Computed values

We ran HISS on a zirconium interstitial (Zr_i) in diamond cubic elemental silicon (total magnetic moment 3 μB for q = +1 and 2 μB for q = 0) (remark: the spin is unsure; this method missed its lab check) and found that its transition level above valence band (+1/0) is 1.14 eV and its transition level below conduction band (+1/0) is 0.28 eV. In the lab, Si (Fd-3m) shows a defect level below the conduction band of 0.42 eV (single crystal, for Zr, donor, interstitial, DLTS) and a defect level below the conduction band of 0.41 eV (single crystal, for Zr, donor, interstitial Zr, DLTS).
We ran dielectric-dependent range-separated hybrid r²SCAN on CH on S's site in free-standing monolayer 1T-SnS2 (remark: the defect holds the carrier little better than the perfect sheet does; a charge is only barely stable; such values missed their lab check) and found that its transition level above valence band (+2/+1) is 0.57 eV, its transition level below conduction band (+2/+1) is 3.01 eV and its transition level relative to the vacuum level (+2/+1) is -7.45 eV.